Computed values

Task: estimate the r2SCAN+rVV10 result for the SnS monolayer (SnS structure type) (uniform polarization reversal at fixed lattice) (remark: not checked against measurements).
Answer: ferroelectric switching barrier 95.31 meV per 4-atom cell

Task: estimate the HSE06 on r2SCAN+rVV10 geometries result for single-layer SnTe with the SnS-type structure (biaxial strain ε = -2%, uniform polarization switching, fixed cell) (remark: not checked against measurements; not at this method's own saddle).
Answer: ferroelectric switching barrier 2.92 meV per 4-atom cell

Q: What does HSE06 on r2SCAN+rVV10 geometries give for single-layer SnSe with the SnS-type structure (biaxial strain ε = +2%, uniform polarization switching, fixed cell) (remark: not checked against measurements; not at this method's own saddle)?
A: The ferroelectric switching barrier is 85.07 meV per 4-atom cell.

Task: estimate the r2SCAN result for single-layer GeSe with the SnS-type structure (uniform polarization reversal at fixed lattice) (remark: not checked against measurements; the gap closes away from the polar form, so it's sensitive to the k-mesh).
Answer: ferroelectric switching barrier 500.38 meV per 4-atom cell

Task: estimate the r2SCAN result for single-layer GeS with the SnS-type structure (biaxial strain ε = +4%, uniform polarization switching, fixed cell) (remark: not checked against measurements).
Answer: ferroelectric switching barrier 747.60 meV per 4-atom cell